Simulation summary

compound & system & method & remark & infrared intensity (per cell, summed over both in-plane directions) [km/mol] \\
\hline
p(2×2) buckled-dimer reconstruction of clean Si(100) & band of the antisymmetric C-H stretch of CH3 bonded to Si (6 modes per cell) at the reacting site after the step SiMe3(NMe2) → SiMe3* + NMe2*, simulation cell of 1.2 nm² & DFT (PBEsol) & not checked against measurements; the product may have lower forms; rough, from few k-points & 23 \\